Calculated properties

r2SCAN+rVV10 gives ZrZn [Pm-3m] (face: (1 0 0)) a share of the equilibrium shape on {100} of 4 %.